Formula; Space group; Theory; Result
orthorhombic La2Pt6SnSi; #59; r2SCAN meta-GGA; "n(La 5d) per atom summed over filled states 1.9; mean energy of the filled lanthanum 5d states measured from the Fermi level -3.19 eV; n(La 4f) per atom summed over filled states 0.2; mean energy of the filled lanthanum 4f states measured from the Fermi level -2.51 eV; n(Pt 5d) per atom summed over filled states 9.0; mean energy of the filled platinum 5d states measured from the Fermi level -3.53 eV"
monoclinic SiTe; #5; r2SCAN+rVV10; "n(Si 3p) per atom summed over filled states 2.6; n(Te 5s) per atom summed over filled states 1.8; normalized first moment of the occupied Te 5s projected density of states about the VBM -11.23 eV; n(Te 5p) per atom summed over filled states 4.2; normalized first moment of the occupied Te 5p projected density of states about the VBM -2.89 eV"
C8H8N4O2; P-1; r2SCAN+rVV10; "n(C 2p) per atom summed over filled states 2.6; normalized first moment of the occupied C 2p projected density of states about the VBM -5.41 eV; n(H 1s) per atom summed over filled states 0.6; normalized first moment of the occupied H 1s projected density of states about the VBM -7.02 eV; n(O 2p) per atom summed over filled states 4.7; normalized first moment of the occupied O 2p projected density of states about the VBM -4.86 eV"
monoclinic SrGeN2; #14; r2SCAN meta-GGA; "n(Ge 4s) per atom summed over filled states 0.9; normalized first moment of the occupied Ge 4s projected density of states about the VBM -9.74 eV; n(Ge 4p) per atom summed over filled states 1.2; normalized first moment of the occupied Ge 4p projected density of states about the VBM -3.50 eV; n(N 2p) per atom summed over filled states 4.5; normalized first moment of the occupied N 2p projected density of states about the VBM -1.85 eV"